Compound	Case	Functional	Remark	Result
α-cristobalite SiO2(101) with 4.9 single silanols per nm²	reaction O-H* + InEt3 → O-InEt2* + C2H6 (first ligand exchange), 1.63 nm² cell	HSE06-D3(BJ)//r2SCAN+rVV10 with a ωB97M-V cluster correction	r2SCAN+rVV10 missed its lab check on barriers	intrinsic activation energy (adsorbed state to transition state) 0.70 eV; saddle-point energy relative to the reactant asymptote -0.38 eV; ΔE‡_rev (adsorbed products → TS) 2.02 eV; overall kinetic barrier (largest E_later − E_earlier over all pairs of states, counting desorption) 0.70 eV
β-Si₃N₄(0001) surface with 6.0 Cl atoms and 6.0 NH groups per nm²	etch step (*N)2(*NH)SiCl + HF(g) → (*N)(*NH)SiClF + *NH (HF breaking the Si-N back bond (to *N)), 1.50 nm² supercell	HSE06-D3(BJ)//r2SCAN+rVV10	r2SCAN+rVV10 missed its lab check on barriers; a higher saddle may lie on the way	barrier height ΔE‡ above the adsorbed pre-reaction complex 1.84 eV; saddle-point energy relative to the separated-reactant asymptote 1.68 eV; reverse activation energy 1.45 eV